Computed values

[PBE0-D3(BJ)//ωB97X-D3(BJ)] gas-phase dissociative ionization e⁻ + tBu-dad → (CH3)3CNCH⁺ + (CH3)3CNCH + 2 e⁻, parent molecule: 1,4-di-tert-butyl-1,4-diazabutadiene: thermochemical threshold at 0 K = 9.78 eV
[B2GP-PLYP-D3(BJ)//ωB97X-D3(BJ)] the gas-phase dissociative ionization e⁻ + SnMe3Cl → SnMe3 + Cl⁺ + 2 e⁻ (remark: not checked against measurements): thermochemical threshold at 0 K = 17.13 eV
[CCSD(T)//ωB97X-D3(BJ)] gas-phase ion-pair formation e⁻ + MeCpH → C5H5⁺ (SMILES [C]1=CC=CC1) + CH3⁻ + e⁻, parent molecule: 1-methylcyclopentadiene (remark: not checked against measurements; a ground state's spin is unsure): thermochemical threshold at 0 K = 12.82 eV
[CCSD(T)//ωB97X-D3(BJ)] gas-phase ion-pair formation e⁻ + GaMe2(SMe) → GaMe(SMe)⁺ + CH3⁻ + e⁻ (remark: not checked against measurements): thermochemical threshold at 0 K = 9.59 eV
[B2GP-PLYP-D3(BJ)//ωB97X-D3(BJ)] the gas-phase dissociative ionization e⁻ + ZnMe(O2CH) → ZnMe + O2CH⁺ (rearranged) + 2 e⁻ (remark: not checked against measurements): thermochemical threshold at 0 K = 12.11 eV
[B2GP-PLYP-D3(BJ)//ωB97X-D3(BJ)] gas-phase dissociative ionization e⁻ + Cu(OEt) → Cu⁺ + OEt + 2 e⁻ (remark: not checked against measurements; a structure keeps a stray imaginary mode): thermochemical threshold at 0 K = 10.37 eV
[CCSD(T)//ωB97X-D3(BJ)] gas-phase DEA channel WF(NH2) + e⁻ → WF + NH2⁻ (remark: not checked against measurements; a ground state's spin is unsure): thermochemical threshold at 0 K = 3.72 eV
[ωB97M-V//ωB97X-D3(BJ)] polar dissociation of an isolated GaO(OH) molecule to GaO⁺ and OH⁻ by electron impact (remark: not checked against measurements; unsure, as CCSD(T) disagrees): thermochemical threshold at 0 K = 11.76 eV
[ωB97M-V//ωB97X-D3(BJ)] the gas-phase dissociative ionization e⁻ + Mo(iPrCp)2H → Mo(iPrCp)H + iPrCp⁺ (rearranged) + 2 e⁻ (remark: not checked against measurements; a ground state's spin is unsure): thermochemical threshold at 0 K = 12.06 eV
[PBE0-D3(BJ)//ωB97X-D3(BJ)] gas-phase dissociative electron attachment e⁻ + MoCl4(OEt) → MoCl3(OEt) + Cl⁻ (remark: not checked against measurements): thermochemical threshold at 0 K = -1.12 eV
[ωB97M-V//ωB97X-D3(BJ)] gas-phase dissociative electron attachment e⁻ + Ge(OEt)4 → Ge(OEt)3 + OEt⁻ (remark: not checked against measurements): thermochemical threshold at 0 K = 2.32 eV
[PBE0-D3(BJ)//ωB97X-D3(BJ)] gas-phase ion-pair formation e⁻ + SnCl2(thf) → SnCl2⁻ + THF⁺ + e⁻, thf: tetrahydrofuran (remark: not checked against measurements): thermochemical threshold at 0 K = 8.28 eV
[PBE0-D3(BJ)//ωB97X-D3(BJ)] dissociative electron capture by gaseous MoF4Cl2 to give MoF3Cl2⁻ and atomic fluorine (remark: not checked against measurements): thermochemical threshold at 0 K = -0.44 eV
[CCSD(T)//ωB97X-D3(BJ)] ionizing electron–BF(NH2)2 collision in the gas phase that yields the BF(NH2) cation, a neutral NH2 fragment and 2 free electrons (remark: not checked against measurements): thermochemical threshold at 0 K = 12.74 eV
[PBE0-D3(BJ)//ωB97X-D3(BJ)] gas-phase dissociative ionization e⁻ + Te(OEt)2 → Te(OEt) + OEt⁺ (rearranged) + 2 e⁻ (remark: not checked against measurements): thermochemical threshold at 0 K = 8.61 eV
[PBE0-D3(BJ)//ωB97X-D3(BJ)] the gas-phase dissociative electron attachment e⁻ + GeF3I → GeF2I + F⁻ (remark: not checked against measurements): thermochemical threshold at 0 K = 1.69 eV
[r²SCAN-D4//ωB97X-D3(BJ)] gas-phase dissociative ionization e⁻ + Se(OH)(OMe) → Se(OH)⁺ + OCH3 + 2 e⁻ (remark: not checked against measurements): thermochemical threshold at 0 K = 11.34 eV
[CCSD(T)//ωB97X-D3(BJ)] the gas-phase ion-pair formation e⁻ + Al(NCO) → Al⁺ + NCO⁻ + e⁻ (remark: not checked against measurements): thermochemical threshold at 0 K = 7.68 eV
[B2GP-PLYP-D3(BJ)//ωB97X-D3(BJ)] gas-phase dissociative ionization e⁻ + SiMe(NH2)3 → SiMe(NH2)2 + NH2⁺ + 2 e⁻ (remark: not checked against measurements): thermochemical threshold at 0 K = 15.79 eV
[B2GP-PLYP-D3(BJ)//ωB97X-D3(BJ)] the gas-phase dissociative electron attachment e⁻ + PFBr2 → PBr2⁻ + F (remark: not checked against measurements): thermochemical threshold at 0 K = 3.04 eV
[B2GP-PLYP-D3(BJ)//ωB97X-D3(BJ)] gas-phase dissociative ionization e⁻ + MgMeCl → MgCl⁺ + CH3 + 2 e⁻ (remark: not checked against measurements): thermochemical threshold at 0 K = 10.39 eV
[r²SCAN-D4//ωB97X-D3(BJ)] gas-phase dissociative ionization e⁻ + EtC≡CEt → CH3CH2CCCH2 + CH3⁺ + 2 e⁻, parent molecule: 3-hexyne: thermochemical threshold at 0 K = 12.95 eV
[ωB97M-V//ωB97X-D3(BJ)] dissociative electron ionisation of an isolated CH3CF2CH3 molecule giving neutral CH3CF2CH2, H⁺ and 2 outgoing electrons, parent molecule: 2,2-difluoropropane: thermochemical threshold at 0 K = 17.89 eV
[r²SCAN-D4//ωB97X-D3(BJ)] the gas-phase dissociative electron attachment e⁻ + SiH3(OEt) → SiH2(OEt)⁻ + H (remark: not checked against measurements): thermochemical threshold at 0 K = 2.56 eV
[PBE0-D3(BJ)//ωB97X-D3(BJ)] gas-phase dissociative electron attachment e⁻ + WF5(OtBu) → WF4(OtBu)⁻ + F (remark: not checked against measurements): thermochemical threshold at 0 K = 3.42 eV
[r²SCAN-D4//ωB97X-D3(BJ)] gas-phase dissociative electron attachment e⁻ + tBuI → CH3CICH3⁻ + CH3, parent molecule: tert-butyl iodide (remark: not checked against measurements): thermochemical threshold at 0 K = 2.58 eV
[r²SCAN-D4//ωB97X-D3(BJ)] the gas-phase ion-pair formation e⁻ + TiClI → TiCl⁺ + I⁻ + e⁻ (remark: not checked against measurements): thermochemical threshold at 0 K = 7.74 eV
[PBE0-D3(BJ)//ωB97X-D3(BJ)] gas-phase electron-impact dissociative ionization HCl + e⁻ → Cl⁺ + H + 2e⁻ (remark: not checked against measurements): thermochemical threshold at 0 K = 17.28 eV
[ωB97M-V//ωB97X-D3(BJ)] gas-phase ion-pair formation e⁻ + SeH(tBu) → Se(tBu)⁺ + H⁻ + e⁻ (remark: not checked against measurements): thermochemical threshold at 0 K = 10.83 eV
[r²SCAN-D4//ωB97X-D3(BJ)] gas-phase electron-impact dissociative ionization e + PbH4 → PbH3⁺ + H + 2e (remark: not checked against measurements): thermochemical threshold at 0 K = 10.30 eV
[PBE0-D3(BJ)//ωB97X-D3(BJ)] the gas-phase dissociative electron attachment e⁻ + SnCl(NMe2) → Sn(NMe2) + Cl⁻ (remark: not checked against measurements): thermochemical threshold at 0 K = 0.59 eV
[ωB97M-V//ωB97X-D3(BJ)] the gas-phase dissociative electron attachment e⁻ + FeCl2(CO)4 → FeCl(CO)4⁻ + Cl (remark: not checked against measurements; far from the other functionals; the double hybrid and the other functionals disagree): thermochemical threshold at 0 K = 0.49 eV